{"formula": "Sn2SeTe", "sg": "R-3m", "case": "(11-20)-oriented surface, 4.3 Å thick film", "xc": "GGA-PBEsol", "surface energy [J/m²]": 0.3}
{"formula": "CdZnS2", "sg": "R3m", "case": "(11-20)-oriented surface, 8.0 Å thick film", "xc": "DFT-LDA", "remark": "doubtful: it includes the strain energy of another functional's geometry", "surface energy [J/m²]": 0.6}
{"formula": "SnGeO4", "sg": "I41md", "case": "(110)-oriented surface, 4.6 Å thick film", "xc": "rigid-ion Morse (force field)", "surface energy [J/m²]": 2.0}
{"formula": "HfNb3N4", "sg": "Imm2", "case": "(100)-oriented surface, 6.0 Å thick film", "xc": "r²SCAN", "remark": "doubtful: it includes the strain energy of another functional's geometry", "surface energy [J/m²]": 2.6}
{"formula": "TaW3Mo", "sg": "Fmm2", "case": "(010)-oriented surface, 9.0 Å thick film", "xc": "r²SCAN", "surface energy [J/m²]": 3.3}
{"formula": "GaSb", "sg": "I-4m2", "case": "(100) surface, 11.1 Å film", "xc": "GGA-PBE", "surface energy [J/m²]": 0.2}
{"formula": "Zr4PtZn", "sg": "C2/m", "case": "(100)-oriented surface, 10.9 Å thick film", "xc": "GGA-PBEsol", "surface energy [J/m²]": 2.2}
{"formula": "LiCuCl2", "sg": "P3m1", "case": "(11-20)-oriented surface, 5.8 Å thick film", "xc": "PBE+D3", "remark": "doubtful: it includes the strain energy of another functional's geometry", "surface energy [J/m²]": 0.3}